Computed values

## Cl atom at the coherent Rh/Ru interface with Rh(111) ∥ Ru(0001), one solute atom per 0.75 nm², matched at 1:1 surface cells, rotated by 0°, Ru strained by -0.6% and -0.6%
RPBE results
remark: the same calculation in r2SCAN missed its lab check; an idealized interface, with no sites tried inside the Ru; the conductor would break within itself first
Rice-Wang change in cleavage work per impurity atom (negative when embrittling), impurity left on the Ru side of the cleaved interface: -4.91 eV

## gaseous Cr(CO)3⁻, sextet, anion of: tricarbonylchromium
PBE0-D3(BJ)//ωB97X-D3(BJ) results
remark: the quartet is spin-contaminated, so the true gap may differ much; a ground state's spin is unsure
quartet-state electronic energy with respect to the sextet state: 0.17 eV

## short-circuited TaN(111)/Zn0.67Mg0.33O(0001)/TaN(111) capacitor with a wurtzite film and Ta-terminated electrodes, 8 cation planes thick, ordered alloy with zigzag chains of the rarer cation, rock-salt TaN strained to fit the film, single domain
LDA on r2SCAN+rVV10 geometries results
remark: the same calculation in r2SCAN+rVV10 missed its lab check; an interface reacted; carriers spilled into the film in r2SCAN+rVV10, so barriers and fields reflect a pinned band edge, not the interface; includes any change in the interface's bonding
Δφ_Bn on switching P from pointing toward the electrode to pointing away from it: 0.39 eV

## ferroelectric lithium niobate (R3c, #161), Ti(Li)
r2SCAN with HSE06 band edges results
remark: this method missed its lab check on levels
zero-phonon transition energy for hole capture by the q = +2 defect: 3.88 eV
reorganization energy for hole capture by the q = +2 defect: 0.72 eV
avg. phonon energy (h⁺ capture at q = +2): 79 meV
lower-bound Huang-Rhys factor for capture of a hole by the defect with charge +2: 9.1
classical nonradiative hole-trapping barrier (defect charge +2 before capture): 3.43 eV
300 K emission peak width (FWHM) for capture of a VBM hole by the +2 charge state: 0.59 eV